Calculated properties

Task: estimate the LC-ωPBE-D3(BJ)/SMD//B3LYP-D4 result for the aqueous cleavage of the Si-N bond of Si(OH)3-NHSiH3 (a cluster model of silicon nitride) by H3PO4 (1 further explicit water, etchant at 1 mol/L, associative path) (remark: this method missed its lab check).
Answer: Gibbs energy of the reactant complex relative to the separated reactants (25 °C) 13.9 kJ/mol, Gibbs energy of the first transition state relative to the separated reactants (Si-O forms, 25 °C) 34.8 kJ/mol, Gibbs energy of the intermediate relative to the separated reactants (adduct, 25 °C) -8.1 kJ/mol, Gibbs energy of the second transition state relative to the separated reactants (Si-N breaks, 25 °C) 14.8 kJ/mol and Gibbs energy of the product complex relative to the separated reactants (25 °C) -40.2 kJ/mol

Q: What does r2SCAN-D4/SMD//B3LYP-D4 give for Si–Ge bond scission in aqueous SiH2(OH)-GeH3, a molecular model of SiGe, by H2O with the aid of NH3 (extra explicit waters: 3, etchant: 1 M, mechanism: associative) (remark: this method missed its lab check)?
A: The Gibbs energy of the reactant complex relative to the separated reactants (25 °C) is 6.1 kJ/mol, the Gibbs energy of the first transition state relative to the separated reactants (Si-O forms and H transfer, 25 °C) is 41.0 kJ/mol, the Gibbs energy of the first intermediate relative to the separated reactants (adduct, 25 °C) is 35.8 kJ/mol, the Gibbs energy of the second transition state relative to the separated reactants (Si-Ge breaks, 25 °C) is 38.6 kJ/mol, the Gibbs energy of the second intermediate relative to the separated reactants (with the bond broken and a new group on the center, 25 °C) is -1.4 kJ/mol and the Gibbs energy of the third transition state relative to the separated reactants (H transfer, 25 °C) is 2.8 kJ/mol.

Q: What does ωB97M-V/SMD//B3LYP-D4 give for Si–O bond cleavage in SiF3-OSn(OH)3 (tin silicate cluster model) by HF with H3O⁺ in aqueous solution (3 more waters included explicitly, 1 mol dm⁻³ etchant with its components already associated, proceeds associatively) (remark: this method missed its lab check; includes the metal's uptake of water; the metal may hold too few waters; forms with a further bridge, which can be much lower, were left out)?
A: The Gibbs energy of the reactant complex relative to the separated reactants (25 °C) is -64.6 kJ/mol, the Gibbs energy of the first transition state relative to the separated reactants (Si-F forms and H transfer, 25 °C) is -42.6 kJ/mol, the Gibbs energy of the first intermediate relative to the separated reactants (adduct, 25 °C) is -68.3 kJ/mol, the Gibbs energy of the second transition state relative to the separated reactants (H transfer, 25 °C) is -48.2 kJ/mol, the Gibbs energy of the second intermediate relative to the separated reactants (adduct, 25 °C) is -60.1 kJ/mol and the Gibbs energy of the third transition state relative to the separated reactants (Si-O forms, 25 °C) is -49.2 kJ/mol.

Task: estimate the r2SCAN-D4/SMD//B3LYP-D4 result for the aqueous cleavage of the Si-H bond of Si(CH3)3-H (a cluster model of hydrogen-rich SiC or SiCO) by HF (explicit solvation by 3 extra waters, 1 molar etchant, direct channel, not via an adduct) (remark: this method missed its lab check).
Answer: Gibbs energy of the reactant complex relative to the separated reactants (25 °C) 24.2 kJ/mol, Gibbs energy of the transition state relative to the separated reactants (Si-F forms, Si-H breaks and 4 H transfers, 25 °C) 116.8 kJ/mol and Gibbs energy of the product complex relative to the separated reactants (25 °C) -74.4 kJ/mol

Q: What does ωB97M-V/C-PCM//B3LYP-D4 give for the reaction of HCl with InF2(H2O)–NHIn(OH)2(H2O) (model compound for InN) that cleaves the In–N linkage in aqueous solution (route starting with metal binding of the new group, in 1 M pre-associated etchant with 3 extra explicit solvent waters) (remark: this method missed its lab check; includes the metal's uptake of water; the metal may hold too few waters; forms with a further bridge, which can be much lower, were left out)?
A: The Gibbs energy of the reactant complex relative to the separated reactants (25 °C) is -126.1 kJ/mol, the Gibbs energy of the first transition state relative to the separated reactants (In-Cl forms, 25 °C) is -111.2 kJ/mol, the Gibbs energy of the intermediate relative to the separated reactants (with the bond whole and a new group other than water on the metal, 25 °C) is -155.5 kJ/mol, the Gibbs energy of the second transition state relative to the separated reactants (In-N breaks and H transfer, 25 °C) is -75.2 kJ/mol and the Gibbs energy of the product complex relative to the separated reactants (25 °C) is -159.2 kJ/mol.

Q: What does r2SCAN-D4/SMD//B3LYP-D4 give for the reaction in which aqueous H2O2 oxidizes the silicon–silicon bond of the Si(SiH3)(SnH3)(OH)-SiH3 cluster model for SiGeSn (3 extra explicit H2O, [etchant] = 1 M, multistep oxidation pathway) (remark: this method missed its lab check)?
A: The Gibbs energy of the reactant complex relative to the separated reactants (25 °C) is 17.0 kJ/mol, the Gibbs energy of the first transition state relative to the separated reactants (Si-O forms and H transfer, 25 °C) is 50.7 kJ/mol, the Gibbs energy of the intermediate relative to the separated reactants (adduct, 25 °C) is 52.1 kJ/mol, the Gibbs energy of the second transition state relative to the separated reactants (Si-O forms, Si-Si breaks, O-O breaks and 2 H transfers, 25 °C) is 58.4 kJ/mol and the Gibbs energy of the product complex relative to the separated reactants (25 °C) is -490.2 kJ/mol.

Q: What does PBE0-D3(BJ)/SMD//B3LYP-D4 give for HF2⁻-mediated Si–Si scission of Si(OH)3-Si(OH)3 (a cluster representing silicon) in aqueous medium (extra explicit waters: 3, etchant: 1 M, mechanism: associative) (remark: this method missed its lab check)?
A: The Gibbs energy of the reactant complex relative to the separated reactants (25 °C) is -0.1 kJ/mol, the Gibbs energy of the first transition state relative to the separated reactants (Si-F forms, 25 °C) is 30.9 kJ/mol, the Gibbs energy of the first intermediate relative to the separated reactants (adduct, 25 °C) is 17.5 kJ/mol, the Gibbs energy of the second transition state relative to the separated reactants (Si-Si breaks, 25 °C) is 73.6 kJ/mol, the Gibbs energy of the second intermediate relative to the separated reactants (with the bond broken and a new group on the center, 25 °C) is 36.7 kJ/mol and the Gibbs energy of the third transition state relative to the separated reactants (H transfer, 25 °C) is 38.9 kJ/mol.

Task: estimate the LC-ωPBE-D3(BJ)/SMD//B3LYP-D4 result for the aqueous cleavage of the Ti-O bond of Ti(OH)3-OTi(OH)3 (a cluster model of TiO2) by H2O2 (keeping its O-O bond) (3 further explicit waters, etchant at 1 mol/L, a path on which the metal first binds the new group) (remark: this method missed its lab check; includes the metal's uptake of water; the metal may hold too few waters; forms with a further bridge, which can be much lower, were left out).
Answer: Gibbs energy of the reactant complex relative to the separated reactants (25 °C) 12.4 kJ/mol, Gibbs energy of the first transition state relative to the separated reactants (Ti-O forms, 25 °C) 10.6 kJ/mol, Gibbs energy of the first intermediate relative to the separated reactants (with the bond whole and a new group other than water on the metal, 25 °C) 6.9 kJ/mol, Gibbs energy of the second transition state relative to the separated reactants (H transfer, 25 °C) 13.0 kJ/mol, Gibbs energy of the second intermediate relative to the separated reactants (with the bond whole and a new group other than water on the metal, 25 °C) -7.6 kJ/mol and Gibbs energy of the third transition state relative to the separated reactants (H transfer, 25 °C) -10.1 kJ/mol

Q: What does ωB97M-V/C-PCM//B3LYP-D4 give for the reaction of H3PO4 with Hf(OH)2F–OHf(OH)3 (model compound for HfO2) that cleaves the Hf–O linkage in aqueous solution (1 M etchant, 3 more waters treated explicitly, bond from the metal to the incoming group forms first) (remark: this method missed its lab check; includes the metal's uptake of water; the metal may hold too few waters; forms with a further bridge, which can be much lower, were left out)?
A: The Gibbs energy of the reactant complex relative to the separated reactants (25 °C) is -138.3 kJ/mol, the Gibbs energy of the first transition state relative to the separated reactants (Hf-O forms, 25 °C) is -143.4 kJ/mol, the Gibbs energy of the first intermediate relative to the separated reactants (with the bond whole and a new group other than water on the metal, 25 °C) is -211.3 kJ/mol, the Gibbs energy of the second transition state relative to the separated reactants (H transfer, 25 °C) is -173.9 kJ/mol, the Gibbs energy of the second intermediate relative to the separated reactants (with the bond whole and a new group other than water on the metal, 25 °C) is -194.1 kJ/mol and the Gibbs energy of the third transition state relative to the separated reactants (Hf-O breaks, 25 °C) is -138.5 kJ/mol.

Q: What does LC-ωPBE-D3(BJ)/SMD//B3LYP-D4 give for the aqueous cleavage of the Ge-Ge bond of Ge(GeH3)2(OH)-GeH3 (a cluster model of germanium) by acid hydrolysis with H3O⁺ (explicit solvation by 3 extra waters, 1 molar etchant, direct channel, not via an adduct) (remark: this method missed its lab check; probably too high, as the hydronium must stay beside the bond)?
A: The Gibbs energy of the reactant complex relative to the separated reactants (25 °C) is 14.3 kJ/mol, the Gibbs energy of the transition state relative to the separated reactants (Ge-O forms, Ge-Ge breaks and H transfer, 25 °C) is 179.9 kJ/mol and the Gibbs energy of the product complex relative to the separated reactants (25 °C) is 23.7 kJ/mol.

Task: estimate the PBE0-D3(BJ)/SMD//B3LYP-D4 result for Si-O bond breaking by F⁻(aq) in SiO2 modeled as a SiF3-OSi(OH)3 cluster (extra explicit waters: 6, etchant: 1 M, mechanism: associative) (remark: this method missed its lab check).
Answer: Gibbs energy of the reactant complex relative to the separated reactants (25 °C) -4.0 kJ/mol, Gibbs energy of the first transition state relative to the separated reactants (Si-F forms, 25 °C) 2.8 kJ/mol, Gibbs energy of the first intermediate relative to the separated reactants (adduct, 25 °C) -46.2 kJ/mol, Gibbs energy of the second transition state relative to the separated reactants (Si-O forms, 25 °C) -21.9 kJ/mol, Gibbs energy of the second intermediate relative to the separated reactants (adduct, 25 °C) -40.2 kJ/mol and Gibbs energy of the third intermediate relative to the separated reactants (adduct, 25 °C) -20.8 kJ/mol